Computed values

Formula & Space group & Theory & Result & experiment \\
\hline
Hg3S2Cl2 & F222 & r2SCAN & ρ 6.14 g cm⁻³; ΔE vs. competing phases 29 meV atom⁻¹; cohesive energy per atom 1.93 eV/atom & Hg3S2Cl2 (corderoite, I213): density = 6.827 g/cm³ (from X-ray cell) \\
magnesium nickel technetium oxide MgNiTc2O6 & R-3 & r²SCAN+U & ρ 5.89 g cm⁻³; ΔE vs. competing phases 24 meV atom⁻¹ & - \\